trigonal FeMn2 (P-3m1) | MEAM (force field) | lowest ω_opt(Γ) (< 0 if imaginary): 67.30 cm⁻¹
Sn2LaTaO6 (C2/m) | SevenNet-l3i5+D3(BJ) (machine-learned potential) | lowest ω_opt(Γ) (< 0 if imaginary): -76.34 cm⁻¹
hexagonal titanium orthosilicate (P-6m2), +3% uniaxial strain along [1-100] | r2SCAN | lowest ω_opt(Γ) (< 0 if imaginary): -36.49 cm⁻¹
tetragonal ZnIn2SiO6 (P4/mmm) | r2SCAN | lowest ω_opt(Γ) (< 0 if imaginary): -270.4 cm⁻¹
orthorhombic W2AgPt (Pmm2) | PET-OMat-S (machine-learned potential) | lowest ω_opt(Γ) (< 0 if imaginary): 47.59 cm⁻¹
purple plague (AuAl2) (Fm-3m) | EAM (force field) | lowest ω_opt(Γ) (< 0 if imaginary): 166.5 cm⁻¹
hexagonal GaB3N2P2 (P-6m2) | GFN1-xTB (tight binding) | lowest ω_opt(Γ) (< 0 if imaginary): -227.6 cm⁻¹
cubic Li3SrGaTe4 (P-43m) | BLYP | lowest ω_opt(Γ) (< 0 if imaginary): 39.93 cm⁻¹
Ag3AuCl4 (I4/mmm) | GFN1-xTB (tight binding) (remark: doubtful: it relaxed to a cell whose proportions differ from the given one's by over 8%) | lowest ω_opt(Γ) (< 0 if imaginary): 18.78 cm⁻¹
NbWS4, 2D form | PET-OMat-S (machine-learned potential) | lowest ω_opt(Γ) (< 0 if imaginary): 128.6 cm⁻¹
tetragonal RuCo2NiSi8 (P4/mmm) | SevenNet-l3i5 (machine-learned potential) | lowest ω_opt(Γ) (< 0 if imaginary): 94.38 cm⁻¹
AlGa5Se6, 2D form, -1.5% biaxial strain in its plane | PBE | lowest ω_opt(Γ) (< 0 if imaginary): 52.41 cm⁻¹